DFT results

We ran DFT (r2SCAN) on SrMgGa4 (space group P-6m2) and found that its total magnetic moment per atom is 0.00 μ_B/atom.
When Pd3Ag5 (space group No. 166) is calculated with DFT (r2SCAN), the enthalpy of formation is -0.07 eV per atom.
We ran DFT (r2SCAN) on HfFeSi (space group No. 62) and found that its calculated band gap Eg is 0.00 eV.
When Co21In2B6 (space group No. 225) is calculated with DFT (r2SCAN), the largest local moment is 2.13 μB, the magnetic polarization J is 1.14 T, the unsigned degree of spin polarisation at EF is 53 % and the energy advantage of parallel spin alignment over the best alternative arrangement is 28 meV per magnetic atom.